According to PBEsol, a lone Pt adatom on Pt(111) precovered with 0.25 ML of N (remark: not checked against measurements; the added element's arrangement is assumed) has an activation energy for adatom hopping along the easiest direction of 0.475 eV.
At the HSE06 level, an As DB (AsGaIn back-bonded) near Al2O3/In0.5Ga0.5As(001) with As termination (1.4 Å into the In0.5Ga0.5As from interface 2, the lower As-terminated (001) face of In0.5Ga0.5As against Al2O3, total charge 0, reaction: As-H + H′2 → As-H′ + HH′) (remark: one path at one site in one model; an end point may not be fully relaxed; not checked against measurements) shows a final-state energy relative to the isolated neutral passivated site and gas-phase H2 of 0.21 eV.
At the r2SCAN+rVV10 level, CoCp2 adsorbed on Si0.5Ge0.5(100), with OH on each dimer's Si and H on its Ge, on alternate sides of the row (molecular adsorption, coverage 0.82 nm⁻²) (remark: not checked against measurements; one random arrangement of the alloy) shows an Ead (negative values indicate attraction to the surface) of -0.78 eV.
According to PBEsol ΔSCF on HSE06 geometries, an added O atom (bonded to 2 Al at 1.75 to 1.85 Å and 1 In at 2.16 Å; 1.8 Å into the amorphous Al2O3 from the interface) at interstitial O (charge -2; 1.8 Å into the amorphous Al2O3 from the interface) in a stack of amorphous Al2O3 on amorphous InGaZnO4 (remark: atoms' shifts narrowly missed their lab check; one small model of the interface; includes a wider rearrangement of the stack; atoms move off their sites) has an O 1s core-level shift with respect to the mean binding energy in the interior of a-Al2O3 without the defect of -0.97 eV, an initial-state O 1s CLS vs. the mean line of the defect-free a-Al2O3 interior of -0.56 eV and a screening contribution to the O 1s binding-energy shift with respect to the average inside the a-Al2O3 without the defect of -0.41 eV.